BaIn2Te2Se2 (C2)
functional: rev-vdW-DF2
remark: doubtful: it includes the strain energy of another functional's geometry
energy of mixing ΔE_mix (reference states: BaIn2Te4 and BaIn2Se4, both in space group I422): 12.41 meV atom⁻¹